1. Al₂La [Fd3̄m], complex of interstitial carbon and a lanthanum vacancy: RPBE + defect scattering theory (remark: not checked against measurements; a host atom left its site as it relaxed) residual resistivity per atomic percent in the dilute limit 67.1 μΩ cm per at.%
2. CuAl [C2/m], interstitial F next to a vacancy of Cu, vacancy on the 4i Cu site whose nearest neighbor is Al at 2.49 Å, cell with β = 125°: LAK + defect scattering theory (remark: not checked against measurements) isotropic average of the dilute-limit defect resistivity per at.% 12.9 μΩ cm per at.%
3. ZrAl [Cmcm], interstitial C next to a vacancy of Zr: r²SCAN + defect scattering theory (remark: not checked against measurements; only metastable, as the same atoms are lower as a pair) isotropic average of the dilute-limit defect resistivity per at.% 51.4 μΩ cm per at.%, a-axis residual resistivity per atomic percent in the dilute limit 22.4 μΩ cm per at.%, Δρ0,b/c in the dilute limit 74.0 μΩ cm per at.%, c-axis residual resistivity per atomic percent in the dilute limit 57.8 μΩ cm per at.%
4. Zr₄Al₃ [P6/mmm], complex of interstitial oxygen and an aluminum vacancy: PBEsol + defect scattering theory (remark: not checked against measurements) isotropic average of the dilute-limit defect resistivity per at.% 32.3 μΩ cm per at.%
5. Al3Hf [I4/mmm], added Hf atom, having taken the site of one Al, which it pushed off, D022 structure: r²SCAN + defect scattering theory (remark: not checked against measurements; less reliable, as a host atom has left its site) isotropic average of the dilute-limit defect resistivity per at.% 18.9 μΩ cm per at.%, a-axis residual resistivity per atomic percent in the dilute limit 18.9 μΩ cm per at.%, c-axis residual resistivity per atomic percent in the dilute limit 18.8 μΩ cm per at.%
6. LiAl [Fd3̄m], rearranged defect that replaces one Al with N: LAK + defect scattering theory (remark: not checked against measurements; may not be converged with the cell's size) residual resistivity per atomic percent in the dilute limit 364 μΩ cm per at.%
7. Al3Ir [P63/mmc], rearranged defect that began as C on Al's site, begun on the 4f Al site: RPBE + defect scattering theory (remark: not checked against measurements; the lattice has imaginary phonons in one or more functionals; may not be converged with the cell's size; a host atom left its site as it relaxed; may depend on the cell's size; another form has nearly the same energy) isotropic average of the dilute-limit defect resistivity per at.% 99.9 μΩ cm per at.%
8. Zr3Al [Pm-3m], interstitial O next to a vacancy of Al: r²SCAN + defect scattering theory (remark: not checked against measurements) residual resistivity per atomic percent in the dilute limit 14.4 μΩ cm per at.%
9. CaSi₂ [R3̄m], complex of interstitial chlorine and a silicon vacancy, Si vacancy at Wyckoff 6c, nearest Si neighbor at 2.38 Å: r²SCAN + defect scattering theory (remark: not checked against measurements) isotropic average of the dilute-limit defect resistivity per at.% 114 μΩ cm per at.%, a-axis residual resistivity per atomic percent in the dilute limit 105 μΩ cm per at.%, c-axis residual resistivity per atomic percent in the dilute limit 132 μΩ cm per at.%
10. Al₃V [I4/mmm], complex of interstitial carbon and a vanadium vacancy, Al3Ti-type structure: RPBE + defect scattering theory (remark: not checked against measurements; only the initial slope, as a whole at.% may add far less; may not be converged with the cell's size; probably only metastable against splitting into two defects) isotropic average of the dilute-limit defect resistivity per at.% 477 μΩ cm per at.%
11. Al₆Re [Cmcm], complex of interstitial carbon and an aluminum vacancy, V_Al on Wyckoff 8g: RPBE + defect scattering theory (remark: not checked against measurements; only the initial slope, as a whole at.% may add far less) isotropic average of the dilute-limit defect resistivity per at.% 84.5 μΩ cm per at.%
12. AuAl [P2₁/m], complex of interstitial nitrogen and an aluminum vacancy, vacancy on the 2e Al site whose nearest neighbor is Au at 2.59 Å, in a hole beside the vacant site, cell with β = 92°: RPBE + defect scattering theory (remark: not checked against measurements; only metastable, as the same atoms are lower as a pair) isotropic average of the dilute-limit defect resistivity per at.% 32.5 μΩ cm per at.%
13. HfAl [Cmcm], interstitial N next to a vacancy of Hf: LAK + defect scattering theory (remark: not checked against measurements; only metastable, as the same atoms are lower as a pair) isotropic average of the dilute-limit defect resistivity per at.% 47.9 μΩ cm per at.%
14. Al₅W [P6₃22], complex of interstitial nitrogen and a tungsten vacancy: PBEsol + defect scattering theory (remark: not checked against measurements; only the initial slope, as a whole at.% may add far less) isotropic average of the dilute-limit defect resistivity per at.% 111 μΩ cm per at.%
15. NbSi₂ [P6₂22], off-center N_Si: RPBE + defect scattering theory (remark: not checked against measurements) isotropic average of the dilute-limit defect resistivity per at.% 70.7 μΩ cm per at.%
16. Ni5Al3 [Cmmm], O at a vacancy of Ni near Ni on Al's site, replacing one 4j Al atom, with the a axis shorter than b: PBEsol + defect scattering theory (remark: not checked against measurements; probably only metastable against splitting into two defects) isotropic average of the dilute-limit defect resistivity per at.% 40.0 μΩ cm per at.%
17. PdSi [Pnma], rearranged defect that replaces one Si with N: LAK + defect scattering theory (remark: not checked against measurements; less reliable, as a host atom has left its site; may depend on the cell's size) isotropic average of the dilute-limit defect resistivity per at.% 47.6 μΩ cm per at.%
18. Cu2Al3 [P-3m1], interstitial C next to a vacancy of Al, vacancy on the 1a Al site: PBEsol + defect scattering theory (remark: not checked against measurements; only metastable, as the same atoms are lower as a pair) isotropic average of the dilute-limit defect resistivity per at.% 34.6 μΩ cm per at.%
19. PtAl₂ [Fm3̄m], interstitial oxygen, after kicking one platinum atom out of its site: r²SCAN + defect scattering theory (remark: not checked against measurements; less reliable, as a host atom has left its site; another form has nearly the same energy) residual resistivity per atomic percent in the dilute limit 17.3 μΩ cm per at.%
20. HfSi2 [Cmcm], interstitial N next to a vacancy of Hf: r²SCAN + defect scattering theory (remark: not checked against measurements) isotropic average of the dilute-limit defect resistivity per at.% 78.2 μΩ cm per at.%, a-axis residual resistivity per atomic percent in the dilute limit 53.4 μΩ cm per at.%, Δρ0,b/c in the dilute limit 129 μΩ cm per at.%, c-axis residual resistivity per atomic percent in the dilute limit 52.2 μΩ cm per at.%
21. Al₃Li [Pm3̄m], additional atom of aluminum, having replaced one Li by kick-out, that Li pushed off its site: PBEsol + defect scattering theory (remark: not checked against measurements; less reliable, as a host atom has left its site) residual resistivity per atomic percent in the dilute limit 4.13 μΩ cm per at.%
22. Al [Fm3̄m], complex of interstitial fluorine and a lattice vacancy: r²SCAN + defect scattering theory residual resistivity per atomic percent in the dilute limit 3.71 μΩ cm per at.%
23. CuAl₂ [I4/mcm], S at a vacancy of Al near Al on Cu's site: LAK + defect scattering theory (remark: not checked against measurements) isotropic average of the dilute-limit defect resistivity per at.% 13.9 μΩ cm per at.%
24. Al₃Y [P6₃/mmc], complex of interstitial nitrogen and an yttrium vacancy: RPBE + defect scattering theory (remark: not checked against measurements; only metastable, as the same atoms are lower as a pair) isotropic average of the dilute-limit defect resistivity per at.% 58.0 μΩ cm per at.%